Relaxed structures from a DFT study of Si on C's site at the 90° Shockley partial in C (Fd-3m)

They can include metastable forms and reference structures, such as a clean host or a free molecule. Learned potentials proposed many of the starting structures, and made any amorphous part.

The defect in the dipole's cell (C575Si, charge -2), relaxed in r2SCAN:
576
Lattice="12.3639 -12.4029 0.0097 13.8274 12.4029 -0.0127 0 0 10.0687" pbc="T T T"
C 12.924 -10.568 0.018
C 14.335 -10.039 0.018
C 9.914 -8.516 0.009
C 14.275 -8.497 0.012
C 11.363 -7.99 0.01
C 15.697 -7.967 0.008
C 6.921 -6.459 0.004
C 11.339 -6.438 0.009
C 15.681 -6.447 0.007
C 12.795 -5.926 0.009
C 12.814 -4.382 0.01
C 17.125 -4.44 0.004
C 18.563 -3.974 0.01
C 14.276 -3.88 0.009
C 9.896 -3.84 0.006
C 18.568 -2.494 0.008
C 22.796 -2.386 0.002
C 9.959 -2.286 0.009
C 14.342 -2.337 0.012
C 2.356 -1.814 0.016
C 11.476 -1.789 0.01
C 15.801 -1.848 0.012
C 15.928 -0.294 0.013
C 24.054 -0.274 0.005
C 2.196 -0.247 0.035
C 11.628 -0.244 0.02
C 17.396 0.148 0.044
C 22.561 0.217 0.009
C 0.709 0.265 0.021
C 4.981 0.316 0.046
C 13.113 0.259 0.011
C 17.679 1.712 0.01
C 13.256 1.805 0.009
C 22.361 1.785 0.003
C 4.834 1.891 0.006
C 8.999 1.93 0.017
C 14.749 2.309 0.009
C 23.806 2.335 0
C 10.432 2.378 0.006
C 10.487 3.904 0.002
C 14.82 3.856 0.005
C 11.934 4.398 0.002
C 16.308 4.359 0.005
C 20.765 4.361 -0.007
C 11.952 5.931 -0.001
C 16.32 5.918 0.001
C 9.073 6.447 -0.001
C 13.399 6.443 -0.001
C 17.79 6.441 -0.002
C 9.06 7.964 -0.001
C 13.377 7.986 -0.003
C 17.766 8.008 -0.004
C 10.484 8.485 -0.006
C 14.817 8.507 -0.003
C 14.751 10.054 -0.001
C 11.833 10.559 -0.006
C 8.776 0.448 0.174
C 7.274 0.458 0.842
C 6.947 1.944 1.138
C 7.661 -3.812 1.233
C 7.673 -2.232 1.203
C 8.328 2.476 1.247
C 5.48 4.455 1.229
C 10.75 -10.58 1.27
C 12.175 -10.049 1.273
C 12.108 -8.504 1.27
C 16.424 -8.473 1.261
C 9.16 -8.002 1.267
C 13.542 -7.984 1.27
C 9.137 -6.437 1.263
C 13.521 -6.444 1.268
C 17.837 -6.445 1.252
C 19.282 -5.959 1.26
C 6.181 -5.937 1.265
C 10.605 -5.918 1.268
C 14.962 -5.935 1.267
C 19.277 -4.462 1.265
C 10.619 -4.362 1.268
C 14.979 -4.405 1.268
C 6.169 -4.347 1.257
C 12.099 -3.86 1.27
C 16.421 -3.918 1.266
C 20.692 -3.926 1.268
C 16.473 -2.394 1.27
C 20.662 -2.387 1.27
C 3.127 -2.322 1.274
C 12.167 -2.314 1.273
C 17.904 -1.929 1.274
C 22.066 -1.88 1.26
C 4.588 -1.762 1.282
C 13.651 -1.812 1.273
C 9.263 -1.739 1.251
C 17.982 -0.407 1.284
C 21.882 -0.358 1.256
C 13.78 -0.264 1.276
C 4.436 -0.2 1.343
C 9.516 -0.189 1.313
Si 19.866 0.051 1.304
C 15.257 0.233 1.273
C 2.893 0.292 1.305
C 10.973 0.283 1.286
C 24.741 0.253 1.257
C 11.103 1.832 1.27
C 15.442 1.778 1.269
C 20.039 1.841 1.27
C 2.713 1.854 1.27
C 12.568 2.329 1.268
C 16.983 2.267 1.268
C 21.565 2.296 1.259
C 4.101 2.401 1.259
C 17.036 3.829 1.263
C 12.638 3.872 1.262
C 21.524 3.856 1.256
C 8.347 3.961 1.253
C 18.535 4.333 1.262
C 9.785 4.429 1.256
C 14.105 4.379 1.262
C 9.795 5.943 1.255
C 14.125 5.925 1.258
C 18.535 5.921 1.257
C 11.232 6.448 1.255
C 15.586 6.44 1.258
C 11.213 7.977 1.252
C 15.563 7.994 1.256
C 12.64 8.5 1.253
C 17.018 8.527 1.256
C 12.579 10.043 1.25
C 13.995 10.571 1.254
C 13.854 12.142 1.256
C 7.371 -0.158 2.317
C 6.206 2.469 2.434
C 12.927 -10.567 2.533
C 14.337 -10.036 2.535
C 9.916 -8.515 2.527
C 14.276 -8.496 2.529
C 11.364 -7.989 2.528
C 15.699 -7.972 2.525
C 6.922 -6.458 2.525
C 11.34 -6.438 2.527
C 15.683 -6.448 2.524
C 8.394 -5.917 2.52
C 12.796 -5.926 2.527
C 17.118 -5.946 2.517
C 12.815 -4.382 2.528
C 17.126 -4.439 2.523
C 8.396 -4.336 2.511
C 18.565 -3.972 2.524
C 14.276 -3.879 2.528
C 5.431 -3.818 2.521
C 9.89 -3.833 2.527
C 18.57 -2.491 2.538
C 22.805 -2.392 2.513
C 9.942 -2.276 2.533
C 14.343 -2.337 2.531
C 5.388 -2.22 2.514
C 2.349 -1.816 2.528
C 11.467 -1.786 2.537
C 15.802 -1.848 2.53
C 7.02 -1.698 2.451
C 15.926 -0.294 2.534
C 24.067 -0.276 2.507
C 2.19 -0.246 2.539
C 17.393 0.15 2.511
C 22.571 0.215 2.482
C 0.714 0.265 2.525
C 13.108 0.26 2.544
C 17.678 1.714 2.53
C 13.255 1.806 2.53
C 22.365 1.786 2.508
C 4.809 1.94 2.526
C 8.967 1.879 2.516
C 19.298 2.235 2.548
C 14.748 2.31 2.526
C 23.81 2.336 2.514
C 10.418 2.355 2.523
C 19.271 3.817 2.543
C 10.479 3.893 2.516
C 14.821 3.857 2.521
C 6.202 3.964 2.47
C 11.931 4.391 2.518
C 16.309 4.361 2.519
C 20.767 4.361 2.52
C 7.633 4.454 2.504
C 11.951 5.927 2.514
C 16.322 5.923 2.516
C 7.636 5.953 2.511
C 9.075 6.448 2.509
C 13.398 6.44 2.515
C 17.797 6.448 2.515
C 9.064 7.963 2.512
C 13.377 7.984 2.512
C 17.777 8.025 2.512
C 10.489 8.481 2.508
C 14.815 8.505 2.513
C 14.749 10.052 2.512
C 11.841 10.556 2.504
C 19.947 -1.947 2.635
C 11.618 -0.242 2.554
C 8.823 0.318 2.554
C 5.03 0.444 2.698
C 19.627 -0.487 3.037
C 6.521 0.453 3.376
C 18.141 -0.462 3.654
C 21.98 -0.313 3.742
C 6.85 1.932 3.67
C 10.753 -10.584 3.787
C 12.177 -10.051 3.79
C 12.109 -8.504 3.788
C 16.423 -8.467 3.788
C 9.164 -8.003 3.786
C 13.543 -7.983 3.788
C 9.138 -6.439 3.781
C 13.523 -6.443 3.786
C 17.842 -6.443 3.772
C 19.283 -5.953 3.78
C 6.179 -5.936 3.782
C 10.606 -5.919 3.784
C 14.965 -5.932 3.784
C 19.288 -4.453 3.786
C 10.62 -4.363 3.785
C 14.984 -4.402 3.786
C 6.168 -4.349 3.778
C 20.726 -3.965 3.792
C 12.102 -3.86 3.787
C 16.428 -3.911 3.784
C 7.657 -3.813 3.769
C 20.718 -2.467 3.812
C 16.479 -2.388 3.789
C 3.117 -2.33 3.78
C 12.172 -2.315 3.791
C 7.665 -2.229 3.752
C 17.909 -1.945 3.778
C 22.094 -1.892 3.767
C 4.556 -1.763 3.778
C 13.659 -1.81 3.79
C 9.224 -1.739 3.811
C 13.796 -0.263 3.797
C 4.287 -0.193 3.841
C 15.278 0.236 3.79
C 24.757 0.249 3.768
C 2.842 0.286 3.808
C 10.924 0.289 3.824
C 20.15 1.723 3.831
C 11.095 1.833 3.79
C 15.447 1.782 3.784
C 2.709 1.858 3.787
C 12.567 2.328 3.786
C 16.978 2.275 3.776
C 21.601 2.297 3.787
C 4.101 2.417 3.786
C 8.292 2.394 3.757
C 17.033 3.835 3.778
C 8.33 3.923 3.762
C 12.638 3.872 3.779
C 21.533 3.854 3.778
C 9.776 4.409 3.769
C 14.106 4.377 3.779
C 18.53 4.351 3.782
C 5.484 4.452 3.75
C 9.792 5.929 3.768
C 14.125 5.924 3.775
C 18.532 5.928 3.776
C 11.233 6.437 3.769
C 15.586 6.437 3.775
C 11.218 7.965 3.765
C 15.562 7.991 3.772
C 12.644 8.495 3.768
C 17.014 8.523 3.771
C 12.586 10.039 3.766
C 14.002 10.569 3.77
C 13.868 12.141 3.769
C 9.37 -0.193 3.861
C 20.527 0.158 3.959
C 6.428 -0.178 4.831
C 9.915 -8.521 5.046
C 14.278 -8.493 5.047
C 11.364 -7.991 5.047
C 15.701 -7.963 5.043
C 6.921 -6.461 5.042
C 11.34 -6.438 5.045
C 15.687 -6.437 5.042
C 8.395 -5.924 5.036
C 12.798 -5.924 5.045
C 17.127 -5.932 5.034
C 12.818 -4.379 5.046
C 17.144 -4.414 5.04
C 8.4 -4.347 5.027
C 14.283 -3.874 5.045
C 18.591 -3.931 5.045
C 5.399 -3.847 5.036
C 9.896 -3.841 5.041
C 22.824 -2.416 5.026
C 5.34 -2.292 5.027
C 9.959 -2.287 5.045
C 14.353 -2.33 5.048
C 11.477 -1.789 5.047
C 15.824 -1.836 5.044
C 6.795 -1.724 4.963
C 15.996 -0.291 5.023
C 24.093 -0.282 5.023
C 17.535 0.182 4.996
C 22.65 0.19 4.993
C 17.703 1.73 5.013
C 13.261 1.805 5.046
C 22.382 1.758 5.038
C 4.834 1.891 5.041
C 19.273 2.233 5.038
C 14.756 2.308 5.044
C 23.815 2.33 5.039
C 6.208 2.449 4.967
C 10.432 2.378 5.04
C 19.271 3.816 5.034
C 10.487 3.903 5.034
C 14.822 3.855 5.04
C 6.198 3.953 4.998
C 7.631 4.442 5.019
C 11.935 4.397 5.035
C 16.309 4.357 5.038
C 20.761 4.353 5.033
C 7.637 5.943 5.024
C 11.954 5.929 5.032
C 16.32 5.918 5.035
C 9.082 6.428 5.027
C 13.4 6.442 5.032
C 17.789 6.444 5.033
C 9.078 7.928 5.03
C 13.379 7.984 5.03
C 17.765 8.01 5.03
C 10.5 8.463 5.021
C 14.818 8.506 5.031
C 14.753 10.053 5.032
C 11.854 10.546 5.022
C 12.928 -10.567 5.053
C 14.337 -10.037 5.053
C 18.631 -2.406 5.052
C 20.081 -1.949 5.092
C 2.357 -1.814 5.05
C 2.197 -0.247 5.07
C 11.632 -0.244 5.06
C 0.714 0.265 5.056
C 4.98 0.316 5.081
C 13.122 0.259 5.052
C 8.999 1.929 5.051
C 8.776 0.447 5.209
C 20.407 -0.456 5.298
C 7.274 0.458 5.877
C 7.673 -2.232 6.238
C 21.889 -0.447 6.161
C 6.947 1.943 6.172
C 10.756 -10.584 6.306
C 12.178 -10.05 6.308
C 12.11 -8.503 6.305
C 16.425 -8.472 6.295
C 9.151 -8.025 6.301
C 13.545 -7.981 6.304
C 9.13 -6.448 6.298
C 13.525 -6.439 6.303
C 17.84 -6.443 6.286
C 19.281 -5.959 6.293
C 6.18 -5.936 6.299
C 10.603 -5.924 6.302
C 14.97 -5.925 6.301
C 19.288 -4.46 6.298
C 10.618 -4.364 6.302
C 14.992 -4.39 6.301
C 6.168 -4.346 6.291
C 20.726 -3.993 6.302
C 12.102 -3.859 6.304
C 16.445 -3.892 6.299
C 7.661 -3.812 6.267
C 20.728 -2.521 6.314
C 16.511 -2.352 6.301
C 3.126 -2.321 6.309
C 12.171 -2.312 6.308
C 17.966 -1.873 6.305
C 22.111 -1.942 6.282
C 4.587 -1.761 6.317
C 13.664 -1.808 6.307
C 9.263 -1.739 6.285
C 13.812 -0.265 6.309
C 18.139 -0.318 6.292
C 9.516 -0.189 6.348
C 15.33 0.237 6.305
C 19.608 0.151 6.337
C 24.747 0.247 6.291
C 2.891 0.292 6.341
C 10.974 0.283 6.321
C 19.925 1.693 6.312
C 11.104 1.833 6.304
C 15.466 1.778 6.302
C 2.713 1.854 6.305
C 21.546 2.211 6.293
C 12.571 2.33 6.303
C 16.997 2.262 6.301
C 4.101 2.401 6.294
C 8.328 2.475 6.281
C 17.041 3.827 6.297
C 21.5 3.817 6.289
C 12.639 3.873 6.297
C 8.348 3.958 6.288
C 18.534 4.341 6.296
C 9.787 4.424 6.291
C 14.107 4.378 6.297
C 5.481 4.456 6.263
C 9.801 5.932 6.29
C 14.125 5.925 6.293
C 18.534 5.925 6.291
C 11.236 6.442 6.291
C 15.586 6.439 6.293
C 11.221 7.969 6.288
C 15.563 7.994 6.291
C 12.645 8.495 6.289
C 17.018 8.528 6.291
C 12.586 10.037 6.286
C 13.999 10.568 6.29
C 13.856 12.14 6.294
C 4.435 -0.2 6.379
C 7.371 -0.158 7.351
C 17.122 -5.939 7.549
C 8.395 -4.338 7.544
C 5.388 -2.22 7.549
C 20.03 -1.95 7.545
C 7.02 -1.697 7.485
C 20.121 -0.496 7.487
C 24.049 -0.281 7.535
C 22.556 0.2 7.515
C 22.361 1.759 7.535
C 23.805 2.325 7.543
C 6.206 2.468 7.468
C 6.202 3.963 7.503
C 20.76 4.351 7.548
C 7.632 4.452 7.538
C 7.637 5.949 7.545
C 9.082 6.432 7.55
C 17.796 6.451 7.549
C 13.376 7.984 7.549
C 17.776 8.026 7.546
C 10.494 8.473 7.55
C 14.815 8.505 7.549
C 14.747 10.052 7.549
C 11.844 10.553 7.543
C 12.926 -10.568 7.569
C 14.337 -10.036 7.57
C 9.911 -8.524 7.559
C 14.277 -8.495 7.563
C 11.362 -7.993 7.561
C 15.7 -7.97 7.558
C 6.92 -6.462 7.555
C 11.339 -6.44 7.56
C 15.686 -6.444 7.557
C 8.392 -5.921 7.552
C 12.798 -5.925 7.56
C 12.818 -4.38 7.561
C 17.137 -4.426 7.554
C 14.284 -3.874 7.56
C 18.573 -3.947 7.554
C 5.431 -3.817 7.555
C 9.89 -3.834 7.56
C 18.606 -2.441 7.56
C 22.815 -2.397 7.555
C 9.943 -2.276 7.566
C 14.356 -2.33 7.561
C 2.348 -1.817 7.564
C 11.47 -1.785 7.569
C 15.828 -1.835 7.563
C 16.002 -0.29 7.583
C 2.187 -0.246 7.576
C 11.623 -0.242 7.583
C 17.542 0.183 7.611
C 0.708 0.265 7.563
C 8.823 0.318 7.588
C 13.121 0.26 7.571
C 17.702 1.73 7.591
C 13.262 1.805 7.561
C 4.809 1.94 7.56
C 8.968 1.879 7.55
C 19.27 2.236 7.574
C 14.758 2.308 7.559
C 10.418 2.355 7.559
C 19.27 3.816 7.561
C 10.479 3.892 7.553
C 14.824 3.856 7.555
C 11.931 4.391 7.554
C 16.311 4.358 7.555
C 11.951 5.927 7.551
C 16.323 5.922 7.551
C 13.398 6.44 7.551
C 9.076 7.932 7.551
C 5.029 0.444 7.733
C 6.521 0.453 8.411
C 20.467 0.153 8.696
C 6.85 1.932 8.704
C 10.743 -10.585 8.821
C 12.172 -10.053 8.825
C 12.106 -8.506 8.821
C 16.422 -8.468 8.821
C 9.161 -8.006 8.816
C 13.542 -7.985 8.821
C 9.137 -6.44 8.813
C 13.521 -6.444 8.819
C 17.839 -6.445 8.803
C 19.281 -5.955 8.809
C 6.179 -5.937 8.814
C 10.605 -5.92 8.817
C 14.964 -5.933 8.817
C 19.282 -4.457 8.813
C 10.62 -4.364 8.817
C 14.982 -4.403 8.818
C 6.168 -4.349 8.81
C 20.718 -3.963 8.809
C 12.102 -3.86 8.819
C 16.426 -3.913 8.816
C 7.657 -3.813 8.802
C 20.7 -2.466 8.797
C 16.478 -2.388 8.82
C 3.117 -2.331 8.815
C 12.173 -2.315 8.821
C 7.665 -2.229 8.785
C 17.909 -1.95 8.836
C 22.073 -1.879 8.81
C 4.555 -1.763 8.813
C 13.661 -1.81 8.819
C 9.224 -1.739 8.844
C 13.8 -0.263 8.82
C 21.938 -0.306 8.807
C 15.284 0.236 8.821
C 2.841 0.286 8.843
C 24.728 0.251 8.81
C 20.132 1.718 8.787
C 11.095 1.833 8.823
C 15.449 1.781 8.821
C 2.708 1.857 8.821
C 12.568 2.327 8.818
C 16.978 2.273 8.827
C 21.588 2.292 8.8
C 4.1 2.417 8.82
C 8.292 2.394 8.792
C 17.034 3.834 8.817
C 8.33 3.923 8.798
C 12.638 3.872 8.814
C 21.528 3.851 8.804
C 9.776 4.41 8.809
C 14.106 4.377 8.813
C 18.529 4.352 8.81
C 5.483 4.451 8.783
C 9.791 5.931 8.81
C 14.125 5.924 8.81
C 18.532 5.928 8.806
C 11.231 6.441 8.809
C 15.585 6.437 8.809
C 11.214 7.971 8.808
C 15.561 7.991 8.807
C 12.64 8.498 8.807
C 17.014 8.522 8.806
C 12.579 10.044 8.806
C 13.997 10.571 8.809
C 13.854 12.141 8.81
C 4.287 -0.193 8.875
C 9.37 -0.194 8.893
C 10.925 0.289 8.854
C 18.147 -0.468 8.973
C 19.633 -0.49 9.673
C 6.428 -0.178 9.865
C 19.946 -1.95 9.992
C 6.795 -1.724 9.996
C 6.208 2.449 10.001
C 6.198 3.954 10.032
C 8.396 -5.921 10.069
C 17.117 -5.946 10.067
C 8.4 -4.346 10.06
C 5.4 -3.848 10.07
C 5.341 -2.292 10.062
C 19.293 2.233 10.061
C 19.269 3.817 10.053
C 7.631 4.445 10.053
C 7.635 5.948 10.058
